{"compound": "V2AlC on AlSb(001)", "method": "r²SCAN with HSE06 band edges", "remark": "this method failed its lab check", "electron barrier [eV]": 0.77, "hole barrier [eV]": 0.80}
{"compound": "I4/mmm Sr4P2O(001) on I-42d CuBSe2(101)", "method": "r²SCAN+rVV10", "work of separation [J/m²]": 1.32, "shortest distance across [Å]": 2.10, "interface dipole [eV]": -0.86}
{"compound": "Pnma PdGe (101) on top of I4/mmm Ba4As2O (110)", "method": "r²SCAN+rVV10", "remark": "this method failed a lab check: work of separation", "work of separation [J/m²]": 1.10}
{"compound": "I-42d ZnSnP2 (100) on top of Immm CsO (011)", "method": "r²SCAN+rVV10", "work of separation [J/m²]": 0.26, "shortest distance across [Å]": 3.55, "interface dipole [eV]": 2.59}
{"compound": "Ccce AuSn4 (010)/Fm-3m GeTe (100) interface", "method": "r²SCAN+rVV10 with HSE06 band edges", "remark": "this method failed a lab check: a barrier's change between two metals on one substrate", "electron barrier [eV]": 0.43, "hole barrier [eV]": -0.15}
{"compound": "a-SiO2/largely crystalline HfO2 with a layer of LuO_x at an areal cation density of 3.6×10¹⁴/cm²", "method": "r²SCAN", "remark": "a learned potential made the glass; this method failed its lab check", "threshold shift [V]": -0.047, "added thickness [Å]": 1.280, "energy per cation from its crystalline oxide [eV]": 0.275}
{"compound": "Ge→In substitution at the NiGe(010)/Ge(001) junction interface", "system": "1.55·10¹⁴ at./cm²", "method": "r²SCAN", "remark": "the Fermi level reaches a band edge; an idealized interface; this method failed its lab check", "shift of the electron barrier (doped less clean) [eV]": 0.03}
{"compound": "interface between Mo3Si and ZnSe (110)", "method": "r²SCAN", "interface energy [J/m²]": 1.88}
{"compound": "P213 PtAl (100) on top of Fm-3m TiN (100)", "method": "r²SCAN+rVV10", "work of separation [J/m²]": 1.59, "shortest distance across [Å]": 2.06, "contact potential [eV]": 1.72}
{"compound": "NiSi(001) contact to Si(001) with boron substituted for silicon at the interface", "system": "1.12·10¹⁴ at./cm²", "method": "r²SCAN", "remark": "another sort of site lies lower; an idealized interface; this method failed its lab check", "electron barrier [eV]": 0.68, "hole barrier [eV]": 0.10}
{"compound": "P63mc GaN (11-20)/F-43m GaP (100) heterointerface", "method": "r²SCAN+rVV10 with HSE06 band edges", "valence offset (film less substrate) [eV]": -0.88, "conduction offset (film less substrate) [eV]": 0.11}
{"compound": "BePd on diamond(110)", "method": "r²SCAN with HSE06 band edges", "remark": "this method failed its lab check", "electron barrier [eV]": 4.35, "hole barrier [eV]": 0.95}